{"formula": "Ag2CdGeS4", "sg": "I-4", "xc": "DFT-LDA", "lowest zone-center optical phonon frequency (negative if imaginary) [cm-1]": 27.32}